First-principles data

Au4Ga4Sn3 (Immm) by r2SCAN -> volume per atom 20.3 A^3/atom
Ag3ZnGa7 (C2/m) by r2SCAN -> interband part of Im ε(ω) at a photon energy of 0.5 eV 142, interband part of Im ε(ω) at a photon energy of 0.75 eV 97, interband part of Im ε(ω) at a photon energy of 1 eV 62, interband part of Im ε(ω) at a photon energy of 1.25 eV 51, interband part of Im ε(ω) at a photon energy of 1.5 eV 39, interband part of Im ε(ω) at a photon energy of 2 eV 26
Hf4Pd15Au (P4/mmm) by r2SCAN -> plasma energy 3.46 eV, root-mean-square Fermi velocity 6.12 ×10⁵ m/s, ρ0 × λ 27.4 ×10⁻¹⁶ Ω m², lowest free-carrier plasma energy 2.15 eV, largest principal plasma frequency 3.95 eV, ρλ product along the best axis 21.4 ×10⁻¹⁶ Ω m²
CaScPd6 (P4/mmm) by r2SCAN -> real part of the dielectric function at 633 nm 7.5, imaginary part of the dielectric function at 633 nm 19
Ag3Au4Al (P4/mmm) by r2SCAN -> Ag 4d orbital occupancy per atom 9.9, occupied Ag 4d band centre relative to EF -4.60 eV, Au 5d orbital occupancy per atom 9.7, occupied Au 5d band centre relative to EF -4.84 eV, Al 3p orbital occupancy per atom 2.5, occupied Al 3p band centre relative to EF -5.17 eV
MnNi12Ga3 (P4/mmm) by r2SCAN -> Bader volume averaged over Mn sites 10.0 Å³, Bader volume averaged over Ni sites 11.2 Å³, Bader volume averaged over Ga sites 10.9 Å³
Sc2CBr2 (R-3m) by r2SCAN+rVV10 -> DOS effective mass md* of the conduction band 2.6 m₀, effective density of states in the conduction band at 300 K 1e+20 cm^-3, E_CB2 − E_CB1 2.82 eV, valence-band hole effective mass 1.1 m₀, effective hole mass for density of states calculations 2.4 m₀, effective density of states for holes at T = 300 K 9.4e+19 cm^-3
CaCuF4 (Pnc2) by r2SCAN -> me* along c 3.3 m₀, electron effective mass me* along the a direction 6.3 m₀, electron effective mass along the b axis 6.3 m₀
Ba2Al3Si (Pmm2) by r2SCAN -> mean imaginary dielectric constant ε₂ due to interband transitions at wavelengths of 800 to 2500 nm 10
C5H8Cl3MnNO (P21/c) by r2SCAN+rVV10 shifted to the HSE06 gap -> n (E ∥ b, λ = 589 nm) 1.63, n (λ = 589 nm, E at 12° to a) 1.77, index of refraction at 589 nm for light polarized 49° from the c-axis 1.81
SrCaMg2Bi4 (I4mm) by r2SCAN+rVV10 -> Bi 6s orbital occupancy per atom 1.9, occupied Bi 6s band centre relative to EF -10.85 eV, Bi 6p orbital occupancy per atom 4.2, occupied Bi 6p band centre relative to EF -2.35 eV
ordered Hf0.5Zr0.5Fe2 (F-43m) by r2SCAN -> reflectance trough wavelength 390 nm, reflectance at the dip 48 %
LiSbP4O12 (C2/c) by r2SCAN -> modulus of the antimony nuclear quadrupole coupling e²Qq/h 103 MHz, highest Sb NQR frequency 28.4 MHz
osmium oxide pentafluoride (OsOF5) (Pna21) by r2SCAN+rVV10 -> Os local moment 0.36 μB, O local moment -0.08 μB
6H-TlNiF3 by r2SCAN+U -> volume per atom 14.2 A^3/atom
Sc4N2S3 (C2/m) by r2SCAN shifted to the HSE06 gap -> long-wavelength refractive index 2.56, high-frequency dielectric constant 6.53, index of refraction at 589 nm 2.73, Δn(λ → ∞) 0.051, birefringence at 589 nm 0.071, direct absorption onset at α = 1 μm⁻¹ 3.04 eV